Simulation summary

Sr4As in Pm-3m was studied in r2SCAN+rVV10, where its DOS at the Fermi level equals 0.60 per eV per atom.
Within HSE06 hybrid DFT, Ca10(AsO4)6Se in P-3 is found to have a calculated E_gap of 4.19 eV.
Within r2SCAN+rVV10, CsCuHfTe2S in Cmcm is found to have a mean atoms-in-molecules (AIM) basin volume for Cs of 35.4 Å^3, a mean atoms-in-molecules (AIM) basin volume for Cu of 13.8 Å^3, a mean atoms-in-molecules (AIM) basin volume for Hf of 14.1 Å^3, a mean atoms-in-molecules (AIM) basin volume for Te of 40.3 Å^3 and a mean atoms-in-molecules (AIM) basin volume for S of 25.9 Å^3.
CoCmO3 in R-3c was studied in r2SCAN+U, where its volume per atom equals 10.8 Å^3/atom.